* Ti3TaN2 [Imm2]: PET-OMat-S (machine-learned potential) (remark: without LO-TO splitting) highest-frequency Γ mode without LO–TO splitting 621 cm⁻¹
* Zn₃Cd₃SeTe₅ [P3m1], +3% [0001] uniaxial strain, lateral dimensions fixed: HSE06 lowest optical-branch frequency at the BZ center (negative for an imaginary mode) 22.35 cm⁻¹